{"compound": "amorphous InGaZnO_x (In/Ga/Zn molar ratio 1/2/1)", "system": "O atom (bonded to 1 In, 1 Ga and 2 Zn at 1.96 to 2.13 Å), defect-free quenched configuration #2", "method": "HSE06 on r2SCAN geometries", "remark": "such values missed their lab check; a learned potential made the glass", "¹⁷O quadrupole coupling C_Q (eQV_zz/h) [MHz]": 2.14}
{"compound": "α-quartz SiO2", "space_group": "P3221", "system": "B on Si's site, net spin 2 μB at charge +1 and 1 μB at charge 0, in a metastable form at charge +1", "method": "HSE06", "remark": "the same atoms are lower as another defect; from an extrapolated curve; such values missed their lab check", "ΔE_rel at q = +1, initial geometry q = 0 [eV]": 1.18, "S (q = +1, from the q = 0 geometry)": 25}
{"compound": "the gas-phase dissociative ionization e⁻ + SnMe(CF3) → SnMe⁺ + CF3 + 2 e⁻", "method": "B2GP-PLYP-D3(BJ)//ωB97X-D3(BJ)", "remark": "not checked against measurements", "reaction threshold energy from thermochemistry at 0 K [eV]": 9.16}
{"compound": "gas-phase reaction GeMe3(NHtBu) → GeMe3(NH2) + Me2C=CH2", "method": "ωB97M(2)//PBE0-D3(BJ)", "remark": "not checked against measurements", "enthalpy change of the reaction at 298 K [kJ/mol]": 63.9}
{"compound": "In atom dissolved interstitially in amorphous Al₂O₃", "system": "net charge 0, mean of per-cell minimum-energy sites", "method": "r2SCAN", "remark": "a learned potential made the glass", "Bader charge of In [e]": 0.22, "total spin moment M_tot [Bohr magnetons]": 1}
{"compound": "Y-substituted wurtzite GaN (25% cation-site substitution)", "system": "cell and ions relaxed to zero stress, single Ga₃₆Y₁₂N₄₈ SQS cell", "method": "HSE06", "remark": "not checked against measurements", "stiffened longitudinal acoustic velocity along c [km s⁻¹]": 6.86}
{"compound": "Ir3/Ir(111)", "system": "lowest-energy structure found, unreacted with the surface", "method": "r2SCAN+rVV10", "remark": "this method missed its lab check", "Eb/n relative to isolated adatoms (positive = attractive) [eV]": 0.65, "dissociation energy for loss of one atom as an isolated adatom [eV]": 1.19, "E/atom above the bulk metal [eV]": 1.51, "binding energy per atom relative to free atoms (positive = bound) [eV]": 6.07}
{"compound": "W", "space_group": "Im-3m, cubic", "system": "isotropic in-plane tensile strain, (111) orientation, out-of-plane lattice spacing optimized", "method": "RPBE", "true stress averaged over the two in-plane directions at ε_biax = 0.8% [GPa]": 4.06, "true stress averaged over the two in-plane directions at ε_biax = 2% [GPa]": 9.84, "true stress averaged over the two in-plane directions at ε_biax = 4% [GPa]": 18.6, "true stress averaged over the two in-plane directions at ε_biax = 6% [GPa]": 26.3, "true stress averaged over the two in-plane directions at ε_biax = 8% [GPa]": 32.7, "true stress averaged over the two in-plane directions at ε_biax = 10% [GPa]": 37.8}
{"compound": "fluorinated wurtzite ZnO(0001) (5.6 bridging F/nm²) after substitution of 0.9 O/nm² by 2 F each", "system": "in-plane supercell area: 1.08 nm2", "method": "HSE06//r2SCAN+rVV10", "remark": "a rebuilt layer, which a real surface needn't reach; the polar slab has an unscreened field", "valence band edge of the top half of the slab, referenced to the vacuum level [eV]": -7.86, "CBM of the slab's upper half vs. vacuum [eV]": -4.92}
{"compound": "anatase TiO2 with 2 Sb for Ti and 2 N for O in 8 formula units", "system": "lowest arrangement found, stress-free", "method": "LDA", "remark": "the same calculation in r2SCAN+rVV10 missed its lab check; these methods wrongly put other TiO2 phases below rutile", "energy relative to rutile [meV per formula unit]": 22.6}
{"compound": "Cu atom dissolved interstitially in amorphous Ni₅₀Zr₅₀", "system": "seeded in the largest open-volume sites and relaxed, site-averaged", "method": "PBEsol on r2SCAN geometries", "remark": "the same calculation in r2SCAN missed its lab check; a learned potential made the glass; single hops understate the barrier to diffusion", "min Em (single hop) [eV]": 0.71}
{"compound": "otherwise H-passivated Si(001)-2×1 surface", "system": "reaction BCl3(g) → BCl2* + Cl* (dissociative adsorption) at the two atoms of one dimer (bare Ge and bare Ge), 2.36 nm² simulation cell", "method": "HSE06-D3(BJ)//r2SCAN+rVV10", "remark": "not checked against measurements", "reaction energy relative to the separated reactants [eV]": -1.74}